Relaxed structures from a DFT study of an adlayer of CH3O on Al-terminated D023-ZrAl3(110)

They can include metastable forms and reference structures, such as a clean host or a free molecule. Learned potentials proposed many of the starting structures, and made any amorphous part.

A slab (Al66C18H54O18Zr18), relaxed in rev-vdW-DF2 with the first 48 atoms held:
174
Lattice="12.1265 0 0 -0.2084 12.1247 0 0 0 27.5" pbc="T T F"
Al 6.063 0 6
Al 0.993 1.01 6
Al 8.05 2.021 6
Al 2.979 3.031 6
Al 10.036 4.042 6
Al 4.966 5.052 6
Al -0.104 6.062 6
Al 6.952 7.073 6
Al 1.882 8.083 6
Al 8.938 9.094 6
Al 3.869 10.104 6
Al 10.925 11.114 6
Al 3.529 0.505 7.417
Zr 10.662 1.439 7.417
Zr 5.437 2.602 7.417
Al 0.444 3.537 7.417
Al 7.502 4.546 7.417
Zr 2.508 5.481 7.417
Zr 9.41 6.644 7.417
Al 4.416 7.579 7.417
Al 11.474 8.588 7.417
Zr 6.481 9.523 7.417
Zr 1.256 10.685 7.417
Al 8.389 11.62 7.417
Al 6.063 0 8.834
Al 0.993 1.01 8.834
Al 8.05 2.021 8.834
Al 2.979 3.031 8.834
Al 10.036 4.042 8.834
Al 4.966 5.052 8.834
Al -0.104 6.062 8.834
Al 6.952 7.073 8.834
Al 1.882 8.083 8.834
Al 8.938 9.094 8.834
Al 3.869 10.104 8.834
Al 10.925 11.114 8.834
Zr 3.451 0.581 10.25
Al 10.584 1.516 10.25
Al 5.515 2.525 10.25
Zr 0.522 3.46 10.25
Zr 7.423 4.623 10.25
Al 2.43 5.558 10.25
Al 9.488 6.567 10.25
Zr 4.495 7.502 10.25
Zr 11.396 8.665 10.25
Al 6.403 9.599 10.25
Al 1.334 10.608 10.25
Zr 8.467 11.543 10.25
Al 8.044 1.983 11.63
Al 11.998 6.037 11.607
Al 6.995 7.124 11.631
Al 3.854 10.07 11.604
Al 10.965 11.121 11.624
Al 3.017 3.088 11.651
Al 10.026 4.007 11.729
Al 1.819 8.063 11.692
Al 5.83 12.097 11.723
Al 1.075 1.056 11.78
Al 8.992 9.119 11.794
Al 5.042 5.115 11.856
Zr 9.423 6.609 13.046
Zr 1.282 10.669 13.038
Al 3.569 0.489 13.088
Zr 10.755 1.369 13.059
Zr 5.475 2.58 13.094
Zr 2.494 5.508 13.101
Al 4.399 7.623 13.139
Al 11.465 8.629 13.12
Zr 6.497 9.533 13.129
Al 0.405 3.578 13.195
Al 7.617 4.434 13.189
Al 8.492 11.563 13.22
Al 2.903 2.887 14.346
Al 0.063 6.298 14.335
Al 6.737 6.798 14.31
Al 3.99 10.388 14.345
Al 8.34 2.153 14.371
Al 10.9 11.134 14.473
O 2.351 9.569 14.968
Al 6.297 11.55 15.092
O 6.782 1.265 15.153
H 8.957 7.044 15.198
Al 2.411 7.652 15.178
O 3.175 4.598 15.263
O 10.555 5.676 15.313
O 7.006 8.418 15.38
Al 5.042 4.275 15.451
Al 0.064 1.727 15.636
O 1.917 2.092 15.71
O 6.081 5.803 15.744
H 10.561 7.733 15.749
C 9.889 6.873 15.806
O 0.675 7.26 15.902
O 10.062 10.281 15.95
Al 8.338 9.643 15.954
H 0.603 9.708 16.004
H 1.574 11.216 15.995
O 4.621 11.286 16.01
H 3.549 0.915 16.141
O 8.978 2.785 16.092
H 1.318 4.77 16.14
H 5.153 7.79 16.132
C 1.611 10.121 16.083
Al 10.165 4.157 16.288
H 5.222 1.807 16.403
C 6.308 1.757 16.425
C 2.368 4.822 16.441
C 5.955 8.473 16.401
H 5.544 9.476 16.423
H 6.718 2.756 16.594
O 7.357 11.055 16.645
H 8.974 0.8 16.743
C 2.762 1.457 16.681
O 11.717 3.337 16.661
O 3.221 7.783 16.746
H 2.629 5.801 16.839
H 9.539 6.706 16.822
C 6.833 5.765 16.976
H 7.583 6.561 16.974
H 2.071 9.808 17.03
O 0.003 0.667 17.095
H 7.347 4.798 17.074
H 6.65 1.101 17.228
C 9.14 1.803 17.16
O 4.808 3.989 17.199
H 2.603 4.066 17.191
C 10.726 10.208 17.233
H 11.665 10.744 17.15
H 2.171 0.751 17.265
H 3.215 2.209 17.345
C 0.425 7.173 17.312
H 6.392 8.215 17.37
O 8.554 8.669 17.41
C 4.32 11.253 17.415
H 11.538 6.799 17.505
H 10.873 9.165 17.522
H 10.16 1.828 17.555
H 3.24 11.219 17.576
O 9.742 4.9 17.8
H 6.153 5.906 17.826
H 1.136 6.494 17.799
H 0.538 8.163 17.778
H 4.908 0.033 17.909
H 4.763 10.369 17.899
H 8.421 2.016 17.963
C 0.09 3.527 18.005
H 10.128 10.714 18.003
H 1.076 3.06 18.083
C 3.431 7.679 18.111
C 7.328 11.142 18.088
H 0.177 4.598 18.226
H 4.444 8.03 18.39
H 6.731 11.999 18.418
C 0.155 0.537 18.475
C 5.15 3.567 18.464
H 3.353 6.634 18.482
H 6.903 10.229 18.524
H 8.349 11.273 18.472
H 4.93 2.486 18.63
H 11.543 3.074 18.745
H 6.227 3.708 18.707
H 2.708 8.287 18.697
C 8.758 8.358 18.739
H 0.206 11.618 18.753
H 0.953 1.173 18.905
H 9.479 7.523 18.855
H 11.347 0.78 19.027
C 9.306 4.637 19.099
H 4.575 4.12 19.237
H 7.815 8.031 19.233
H 9.226 3.556 19.326
H 8.311 5.086 19.286
H 9.154 9.207 19.337
H 10.005 5.075 19.838

A slab (Al66C18H54O18Zr18), relaxed in rev-vdW-DF2 with the first 48 atoms held:
174
Lattice="12.1265 0 0 -0.2084 12.1247 0 0 0 27.5" pbc="T T F"
Al 6.063 0 6
Al 0.993 1.01 6
Al 8.05 2.021 6
Al 2.979 3.031 6
Al 10.036 4.042 6
Al 4.966 5.052 6
Al -0.104 6.062 6
Al 6.952 7.073 6
Al 1.882 8.083 6
Al 8.938 9.094 6
Al 3.869 10.104 6
Al 10.925 11.114 6
Al 3.529 0.505 7.417
Zr 10.662 1.439 7.417
Zr 5.437 2.602 7.417
Al 0.444 3.537 7.417
Al 7.502 4.546 7.417
Zr 2.508 5.481 7.417
Zr 9.41 6.644 7.417
Al 4.416 7.579 7.417
Al 11.474 8.588 7.417
Zr 6.481 9.523 7.417
Zr 1.256 10.685 7.417
Al 8.389 11.62 7.417
Al 6.063 0 8.834
Al 0.993 1.01 8.834
Al 8.05 2.021 8.834
Al 2.979 3.031 8.834
Al 10.036 4.042 8.834
Al 4.966 5.052 8.834
Al -0.104 6.062 8.834
Al 6.952 7.073 8.834
Al 1.882 8.083 8.834
Al 8.938 9.094 8.834
Al 3.869 10.104 8.834
Al 10.925 11.114 8.834
Zr 3.451 0.581 10.25
Al 10.584 1.516 10.25
Al 5.515 2.525 10.25
Zr 0.522 3.46 10.25
Zr 7.423 4.623 10.25
Al 2.43 5.558 10.25
Al 9.488 6.567 10.25
Zr 4.495 7.502 10.25
Zr 11.396 8.665 10.25
Al 6.403 9.599 10.25
Al 1.334 10.608 10.25
Zr 8.467 11.543 10.25
Al 8.062 1.993 11.608
Al 3.022 3.076 11.646
Al 12.009 6.023 11.584
Al 7.003 7.12 11.643
Al 3.87 10.072 11.642
Al 10.021 4.018 11.692
Al 1.871 8.055 11.704
Al 10.975 11.154 11.658
Al 5.828 12.101 11.671
Al 1.065 1.055 11.813
Al 5.045 5.097 11.825
Al 9.016 9.154 11.831
Zr 5.506 2.562 13.022
Al 3.61 0.454 13.133
Zr 10.685 1.445 13.1
Al 7.594 4.498 13.094
Zr 2.539 5.488 13.134
Zr 9.461 6.64 13.073
Zr 6.499 9.548 13.106
Zr 1.317 10.677 13.1
Al 0.509 3.501 13.15
Al 4.474 7.568 13.188
Al 11.571 8.538 13.17
Al 8.426 11.649 13.153
Al 0.036 6.178 14.23
Al 6.939 6.908 14.327
Al 8.268 2.274 14.372
Al 2.937 2.822 14.39
Al 4.119 10.361 14.418
Al 10.917 10.939 14.356
O 6.623 1.454 14.978
Al 2.348 7.514 15.217
O 2.674 9.374 15.181
Al 6.493 11.667 15.21
O 11.308 0.461 15.326
Al 10.691 3.406 15.283
O 10.811 5.303 15.257
O 7.143 8.607 15.285
O 3.062 4.463 15.435
Al 9.042 8.407 15.388
Al 1.088 0.351 15.475
O 10.023 9.982 15.677
O 2.211 1.831 15.788
O 6.193 6.009 15.78
H 4.873 1.859 15.979
O 8.923 3.027 16
H 6.077 3.195 15.973
Al 4.498 5.455 16.035
O 4.781 11.323 16.019
C 5.932 2.112 16.068
H 9.424 0.373 16.182
H 7.797 4.769 16.196
H 5.287 8.666 16.192
H 1.274 3.787 16.298
H 1.501 5.541 16.331
O 0.947 7.472 16.393
C 10.453 0.534 16.506
C 2.002 4.583 16.454
C 6.341 8.771 16.476
C 2.298 9.906 16.468
H 2.464 10.98 16.459
C 10.674 5.758 16.627
H 10.557 6.84 16.63
O 3.67 6.974 16.607
H 11.4 8.751 16.646
H 1.247 9.701 16.641
C 7.248 5.58 16.683
H 11.744 10.491 16.728
O 7.356 11.822 16.748
O 11.621 3.165 16.773
H 7.92 6.427 16.846
C 10.95 9.739 16.769
H 6.537 9.754 16.894
H 10.596 1.503 16.964
H 6.323 1.765 17.032
C 2.769 1.944 17.121
H 3.504 2.753 17.142
H 9.781 5.296 17.068
O 8.916 8.113 17.142
O 0.944 0.064 17.217
H 11.554 5.469 17.204
H 6.615 8.013 17.215
H 10.541 11.897 17.224
H 2.911 9.448 17.252
H 3.26 1.01 17.395
C 8.598 2.781 17.386
H 2.462 4.516 17.447
H 8.361 1.722 17.53
O 4.756 4.465 17.454
C 4.682 11.347 17.453
H 6.807 5.257 17.629
H 7.731 3.38 17.69
H 10.434 9.827 17.731
H 1.971 2.143 17.841
C 0.883 7.423 17.801
H 8.413 10.349 17.767
H 3.654 11.52 17.784
H 5.528 0.018 17.853
H 5.009 10.39 17.892
C 7.859 11.287 17.934
H 9.444 3.056 18.02
C 3.969 7.237 17.996
H 11.968 7.54 18.147
C 11.759 3.216 18.156
H 1.246 6.458 18.202
H 5.021 6.992 18.203
H 3.823 8.299 18.23
H 1.469 8.226 18.283
H 0.652 3.539 18.443
H 8.55 12.003 18.422
C 9.027 7.819 18.482
C 0.841 11.788 18.526
H 11.594 2.223 18.623
H 11.066 3.934 18.643
H 1.2 10.739 18.635
H 3.333 6.635 18.66
H 9.228 6.742 18.672
H 7.058 11.076 18.673
C 4.839 4.241 18.819
H 5.191 3.211 19.026
H 8.089 8.066 19.028
H 9.843 8.386 18.982
H -0.142 11.835 19.046
H 1.75 0.301 19.111
H 3.855 4.353 19.324
H 5.541 4.933 19.331

A slab (Al66C18H54O18Zr18), relaxed in rev-vdW-DF2 with the first 48 atoms held:
174
Lattice="12.1265 0 0 -0.2084 12.1247 0 0 0 27.5" pbc="T T F"
Al 6.063 0 6
Al 0.993 1.01 6
Al 8.05 2.021 6
Al 2.979 3.031 6
Al 10.036 4.042 6
Al 4.966 5.052 6
Al -0.104 6.062 6
Al 6.952 7.073 6
Al 1.882 8.083 6
Al 8.938 9.094 6
Al 3.869 10.104 6
Al 10.925 11.114 6
Al 3.529 0.505 7.417
Zr 10.662 1.439 7.417
Zr 5.437 2.602 7.417
Al 0.444 3.537 7.417
Al 7.502 4.546 7.417
Zr 2.508 5.481 7.417
Zr 9.41 6.644 7.417
Al 4.416 7.579 7.417
Al 11.474 8.588 7.417
Zr 6.481 9.523 7.417
Zr 1.256 10.685 7.417
Al 8.389 11.62 7.417
Al 6.063 0 8.834
Al 0.993 1.01 8.834
Al 8.05 2.021 8.834
Al 2.979 3.031 8.834
Al 10.036 4.042 8.834
Al 4.966 5.052 8.834
Al -0.104 6.062 8.834
Al 6.952 7.073 8.834
Al 1.882 8.083 8.834
Al 8.938 9.094 8.834
Al 3.869 10.104 8.834
Al 10.925 11.114 8.834
Zr 3.451 0.581 10.25
Al 10.584 1.516 10.25
Al 5.515 2.525 10.25
Zr 0.522 3.46 10.25
Zr 7.423 4.623 10.25
Al 2.43 5.558 10.25
Al 9.488 6.567 10.25
Zr 4.495 7.502 10.25
Zr 11.396 8.665 10.25
Al 6.403 9.599 10.25
Al 1.334 10.608 10.25
Zr 8.467 11.543 10.25
Al 8.062 1.993 11.608
Al 3.021 3.076 11.646
Al 12.009 6.023 11.584
Al 7.003 7.119 11.642
Al 3.869 10.072 11.642
Al 10.02 4.017 11.692
Al 1.871 8.055 11.704
Al 10.974 11.153 11.658
Al 5.828 12.1 11.671
Al 1.064 1.055 11.814
Al 5.045 5.097 11.825
Al 9.015 9.154 11.831
Zr 5.505 2.562 13.022
Al 3.61 0.452 13.133
Zr 10.684 1.444 13.101
Al 0.507 3.501 13.15
Al 7.594 4.497 13.094
Zr 2.538 5.487 13.134
Zr 9.46 6.639 13.073
Zr 6.498 9.547 13.106
Zr 1.316 10.677 13.1
Al 4.472 7.568 13.188
Al 11.571 8.537 13.171
Al 8.425 11.648 13.153
Al 0.034 6.176 14.231
Al 6.937 6.907 14.327
Al 8.267 2.273 14.373
Al 2.935 2.821 14.388
Al 4.118 10.36 14.418
Al 10.915 10.937 14.357
O 6.622 1.452 14.977
Al 2.347 7.514 15.217
O 2.673 9.373 15.182
Al 6.491 11.666 15.21
O 11.305 0.459 15.326
Al 10.689 3.405 15.284
O 10.81 5.301 15.26
O 7.142 8.606 15.285
O 3.058 4.461 15.433
Al 9.04 8.405 15.388
Al 1.085 0.349 15.475
O 10.021 9.98 15.679
O 2.207 1.83 15.786
O 6.191 6.008 15.779
H 4.872 1.856 15.977
O 8.921 3.026 16.002
H 6.074 3.193 15.971
Al 4.495 5.452 16.033
O 4.779 11.322 16.019
C 5.931 2.11 16.067
H 9.42 0.371 16.181
H 7.789 4.763 16.199
H 5.285 8.665 16.191
H 1.271 3.785 16.298
H 1.497 5.539 16.329
O 0.946 7.471 16.393
C 10.45 0.532 16.506
C 1.999 4.581 16.453
C 6.339 8.769 16.475
C 2.296 9.905 16.468
H 2.462 10.979 16.459
C 10.674 5.756 16.63
H 10.559 6.838 16.634
O 3.668 6.971 16.606
H 11.399 8.75 16.648
H 1.244 9.701 16.64
C 7.245 5.579 16.683
H 11.74 10.49 16.732
O 7.353 11.82 16.748
O 11.619 3.162 16.774
H 7.921 6.424 16.841
C 10.947 9.737 16.772
H 6.535 9.752 16.894
H 10.592 1.501 16.963
H 6.322 1.764 17.031
C 2.768 1.942 17.117
H 3.503 2.752 17.137
H 9.78 5.296 17.071
O 8.913 8.11 17.142
O 0.942 0.064 17.217
H 11.553 5.465 17.207
H 6.613 8.011 17.215
H 10.538 11.896 17.224
H 2.908 9.447 17.253
H 3.26 1.008 17.389
C 8.595 2.781 17.387
H 2.459 4.515 17.445
H 8.361 1.72 17.532
O 4.756 4.462 17.452
C 4.68 11.345 17.453
H 6.804 5.263 17.631
H 7.726 3.377 17.689
H 10.43 9.824 17.733
H 1.972 2.14 17.839
C 0.883 7.421 17.802
H 8.411 10.347 17.767
H 3.652 11.518 17.784
H 5.526 0.017 17.854
H 5.007 10.388 17.892
C 7.856 11.285 17.934
H 9.44 3.059 18.021
C 3.969 7.236 17.995
H 11.969 7.538 18.149
C 11.757 3.211 18.157
H 1.247 6.455 18.201
H 5.019 6.985 18.201
H 3.83 8.3 18.225
H 1.47 8.223 18.283
H 0.652 3.53 18.444
H 8.546 12.001 18.423
C 9.021 7.817 18.482
C 0.84 11.789 18.526
H 11.589 2.218 18.623
H 11.067 3.931 18.645
H 1.2 10.74 18.635
H 3.33 6.64 18.661
H 9.2 6.736 18.673
H 7.055 11.073 18.673
C 4.824 4.235 18.817
H 5.149 3.196 19.025
H 8.09 8.085 19.029
H 9.85 8.367 18.979
H -0.142 11.835 19.047
H 1.749 0.303 19.11
H 3.841 4.372 19.318
H 5.542 4.909 19.333

A slab (Al66C18H54O18Zr18), relaxed in rev-vdW-DF2 with the first 48 atoms held:
174
Lattice="12.1265 0 0 -0.2084 12.1247 0 0 0 27.5" pbc="T T F"
Al 6.063 0 6
Al 0.993 1.01 6
Al 8.05 2.021 6
Al 2.979 3.031 6
Al 10.036 4.042 6
Al 4.966 5.052 6
Al -0.104 6.062 6
Al 6.952 7.073 6
Al 1.882 8.083 6
Al 8.938 9.094 6
Al 3.869 10.104 6
Al 10.925 11.114 6
Al 3.529 0.505 7.417
Zr 10.662 1.439 7.417
Zr 5.437 2.602 7.417
Al 0.444 3.537 7.417
Al 7.502 4.546 7.417
Zr 2.508 5.481 7.417
Zr 9.41 6.644 7.417
Al 4.416 7.579 7.417
Al 11.474 8.588 7.417
Zr 6.481 9.523 7.417
Zr 1.256 10.685 7.417
Al 8.389 11.62 7.417
Al 6.063 0 8.834
Al 0.993 1.01 8.834
Al 8.05 2.021 8.834
Al 2.979 3.031 8.834
Al 10.036 4.042 8.834
Al 4.966 5.052 8.834
Al -0.104 6.062 8.834
Al 6.952 7.073 8.834
Al 1.882 8.083 8.834
Al 8.938 9.094 8.834
Al 3.869 10.104 8.834
Al 10.925 11.114 8.834
Zr 3.451 0.581 10.25
Al 10.584 1.516 10.25
Al 5.515 2.525 10.25
Zr 0.522 3.46 10.25
Zr 7.423 4.623 10.25
Al 2.43 5.558 10.25
Al 9.488 6.567 10.25
Zr 4.495 7.502 10.25
Zr 11.396 8.665 10.25
Al 6.403 9.599 10.25
Al 1.334 10.608 10.25
Zr 8.467 11.543 10.25
Al 8.054 1.981 11.567
Al 3.011 3.092 11.647
Al 12.009 6.041 11.646
Al 3.87 10.081 11.613
Al 10.967 11.139 11.617
Al 7 7.111 11.667
Al 1.834 8.07 11.678
Al 5.841 12.11 11.704
Al 1.078 1.062 11.784
Al 10.041 4.004 11.776
Al 5.039 5.122 11.832
Al 8.996 9.147 11.819
Zr 1.303 10.672 13.04
Al 3.615 0.48 13.087
Zr 10.767 1.372 13.142
Zr 5.461 2.624 13.067
Zr 2.507 5.532 13.099
Zr 9.452 6.654 13.107
Al 4.441 7.611 13.145
Zr 6.479 9.526 13.112
Al 8.424 11.59 13.139
Al 0.439 3.573 13.212
Al 7.647 4.46 13.223
Al 11.486 8.615 13.156
Al 8.075 1.974 14.15
Al 2.991 2.949 14.33
Al 0.12 6.377 14.42
Al 6.93 6.875 14.374
Al 4.067 10.388 14.39
Al 10.857 11.016 14.357
O 2.397 9.567 14.925
Al 2.525 7.664 15.179
O 6.748 1.248 15.251
O 9.532 2.059 15.312
O 3.147 4.655 15.295
O 10.825 5.456 15.327
O 7.076 8.545 15.305
Al 6.454 11.483 15.323
Al 5.033 4.382 15.445
Al 8.979 8.492 15.459
Al 0.421 1.473 15.583
O 2.185 2.013 15.684
Al 10.374 3.679 15.654
O 6.045 5.932 15.712
O 10.004 10.04 15.697
H 1.782 11.312 15.867
O 0.835 7.386 15.986
H 0.636 9.931 15.954
C 1.69 10.228 16.002
O 4.686 11.156 16.022
H 3.95 1.052 16.134
H 1.261 4.714 16.137
H 9.2 0.198 16.182
H 5.194 8.541 16.174
H 10.751 7.215 16.395
C 9.544 1.186 16.488
C 6.559 1.88 16.543
O 11.877 3.016 16.472
C 2.302 4.81 16.462
C 6.231 8.642 16.49
H 7.102 2.834 16.56
C 10.516 6.165 16.553
C 3.101 1.498 16.666
H 5.498 2.062 16.687
O 3.401 7.853 16.701
H 7.386 4.722 16.781
C 6.931 5.716 16.843
H 9.463 6.053 16.773
H 7.737 6.456 16.807
O 7.335 11.291 16.845
H 10.559 1.124 16.886
H 2.488 5.785 16.907
O 0.489 0.451 17.046
H 6.436 9.594 16.962
H 2.122 9.924 16.962
C 10.429 10.338 17.047
H 11.038 11.241 17.008
O 9.314 3.874 17.064
H 8.89 1.616 17.248
H 2.55 4.043 17.198
O 4.815 4.072 17.184
H 6.494 7.857 17.194
O 8.813 8.27 17.208
H 2.595 0.735 17.254
H 6.949 1.234 17.33
H 3.446 2.314 17.312
H 11.119 5.764 17.377
C 0.725 7.539 17.413
H 11.034 9.516 17.448
C 4.425 11.133 17.435
H 3.353 11.079 17.634
H 11.864 7.916 17.703
H 9.559 10.475 17.685
H 6.377 5.841 17.779
H 4.39 6.375 17.779
H 1.482 8.243 17.767
C 0.032 3.179 17.87
H 0.886 6.577 17.928
C 3.868 7.338 17.909
H 4.907 10.267 17.91
H 4.808 12.053 17.896
H 1.04 2.805 18.082
H -0.003 4.244 18.142
C 7.442 11.325 18.231
C 0.572 0.187 18.409
C 9.217 4.056 18.435
H 4.571 8.047 18.386
H 11.435 2.631 18.489
C 5.205 3.765 18.474
C 8.971 7.978 18.542
H 8.396 11.791 18.548
H 6.278 3.5 18.564
H 3.05 7.171 18.642
H 0.651 11.255 18.59
H 8.26 4.541 18.708
H 9.567 7.057 18.721
H 7.418 10.306 18.668
H 6.638 11.906 18.727
H 11.727 0.344 18.925
H 1.317 0.82 18.933
H 4.63 2.904 18.883
H 10.02 4.691 18.863
H 9.249 3.087 18.981
H 7.988 7.815 19.04
H 9.478 8.796 19.098
H 5.026 4.615 19.166

A slab (Al66C19H57O19Zr18), relaxed in rev-vdW-DF2 with the first 48 atoms held:
179
Lattice="12.1265 0 0 -0.2084 12.1247 0 0 0 27.5" pbc="T T F"
Al 6.063 0 6
Al 0.993 1.01 6
Al 8.05 2.021 6
Al 2.979 3.031 6
Al 10.036 4.042 6
Al 4.966 5.052 6
Al -0.104 6.062 6
Al 6.952 7.073 6
Al 1.882 8.083 6
Al 8.938 9.094 6
Al 3.869 10.104 6
Al 10.925 11.114 6
Al 3.529 0.505 7.417
Zr 10.662 1.439 7.417
Zr 5.437 2.602 7.417
Al 0.444 3.537 7.417
Al 7.502 4.546 7.417
Zr 2.508 5.481 7.417
Zr 9.41 6.644 7.417
Al 4.416 7.579 7.417
Al 11.474 8.588 7.417
Zr 6.481 9.523 7.417
Zr 1.256 10.685 7.417
Al 8.389 11.62 7.417
Al 6.063 0 8.834
Al 0.993 1.01 8.834
Al 8.05 2.021 8.834
Al 2.979 3.031 8.834
Al 10.036 4.042 8.834
Al 4.966 5.052 8.834
Al -0.104 6.062 8.834
Al 6.952 7.073 8.834
Al 1.882 8.083 8.834
Al 8.938 9.094 8.834
Al 3.869 10.104 8.834
Al 10.925 11.114 8.834
Zr 3.451 0.581 10.25
Al 10.584 1.516 10.25
Al 5.515 2.525 10.25
Zr 0.522 3.46 10.25
Zr 7.423 4.623 10.25
Al 2.43 5.558 10.25
Al 9.488 6.567 10.25
Zr 4.495 7.502 10.25
Zr 11.396 8.665 10.25
Al 6.403 9.599 10.25
Al 1.334 10.608 10.25
Zr 8.467 11.543 10.25
Al 8.042 2.024 11.585
Al 10.975 11.126 11.647
Al 3.012 3.028 11.661
Al 10.007 4.036 11.731
Al 12.018 6.037 11.68
Al 6.982 7.124 11.651
Al 3.845 10.083 11.689
Al 5.797 12.107 11.691
Al 1.052 1.043 11.796
Al 5.037 5.084 11.761
Al 1.865 8.097 11.779
Al 8.991 9.147 11.796
Zr 2.599 5.454 13.049
Zr 10.673 1.398 13.055
Zr 5.425 2.625 13.1
Al 0.472 3.521 13.103
Al 7.548 4.536 13.067
Zr 9.384 6.664 13.055
Al 4.455 7.616 13.096
Al 11.546 8.482 13.138
Zr 1.223 10.735 13.142
Al 8.255 11.756 13.068
Al 3.597 0.482 13.162
Zr 6.537 9.529 13.181
Al 8.31 2.383 14.307
Al 10.28 10.62 14.312
Al 6.723 6.773 14.397
Al 0.215 6.153 14.537
Al 4.103 10.277 14.531
Al 2.654 2.983 14.597
O 6.772 1.415 14.988
O 11.006 0.103 15.304
Al 10.814 3.203 15.273
O 1.016 11.234 15.303
Al 6.468 11.641 15.337
Al 2.761 7.197 15.358
O 7.069 8.381 15.436
H 1.149 9.183 15.509
O 11.302 4.957 15.628
Al 8.929 8.051 15.582
O 1.925 1.681 15.746
O 3.227 8.998 15.684
H 11.678 9.773 15.693
H 5.018 2.073 15.843
O 5.979 5.759 15.79
H 6.377 3.234 15.88
O 9.701 9.699 15.905
C 0.586 10.019 15.916
H 9.387 1.233 15.963
C 6.092 2.185 16.005
O 9.035 3.171 16.018
Al 0.47 0.648 16.096
O 2.647 4.158 16.082
Al 4.316 4.956 16.098
O 1.056 6.988 16.136
O 4.798 11.332 16.139
C 9.911 0.329 16.228
H 3.583 0.556 16.164
H 7.751 4.788 16.182
H 9.004 11.633 16.155
H 9.436 5.514 16.339
H 5.241 8.578 16.362
C 10.486 5.61 16.61
H 10.738 6.67 16.637
C 6.294 8.643 16.634
C 2.949 1.278 16.676
O 11.657 2.291 16.667
C 7.031 5.414 16.718
O 3.672 6.528 16.891
O 7.258 11.685 16.931
H 6.368 1.839 17.007
H 3.537 2.149 17
C 3.023 9.43 17.037
H 6.558 9.638 17.006
H 0.693 10.072 17.002
H 2.626 10.445 17.031
H 0.862 4.232 17.09
H 7.534 6.317 17.065
H 10.299 0.403 17.246
C 1.925 4.125 17.313
O 8.819 7.662 17.312
C 10.114 9.888 17.284
C 8.718 3.024 17.415
H 6.536 7.901 17.401
H 10.756 10.763 17.375
O 4.769 3.961 17.507
C 0.768 7.075 17.541
H 2.308 8.785 17.546
H 2.484 0.835 17.564
H 7.65 3.153 17.586
H 6.603 4.868 17.558
H 10.664 5.183 17.609
H 10.685 9.017 17.623
H 3.97 9.408 17.58
C 4.724 11.586 17.56
O 0.425 0.032 17.732
H 5.346 0.448 17.789
H 9.005 2.031 17.78
H 0.14 7.955 17.757
H 2.103 3.189 17.855
H 0.255 6.179 17.898
H 9.229 9.992 17.917
H 3.694 11.576 17.919
H 9.239 3.787 18.007
H 2.251 4.952 17.951
C 11.611 2.501 18.084
H 1.697 7.155 18.116
H 5.286 10.832 18.125
C 4.12 6.742 18.236
H 11.321 3.536 18.31
H 5.188 6.499 18.327
C 7.519 11.788 18.286
H 0.466 2.315 18.534
H 3.978 7.782 18.548
H 8.582 12.017 18.491
H 10.896 1.819 18.569
C 9.022 7.385 18.644
H 7.134 0.463 18.779
H 7.296 10.844 18.833
C 4.914 3.68 18.851
H 3.567 6.091 18.935
H 8.592 6.398 18.932
H 10.097 7.355 18.928
H 5.177 2.611 19.009
C 0.612 11.705 18.972
H 0.3 10.651 19.144
H 1.714 11.738 19.12
H 5.719 4.278 19.338
H 8.542 8.144 19.301
H 3.986 3.865 19.432
H 0.372 0.185 19.789
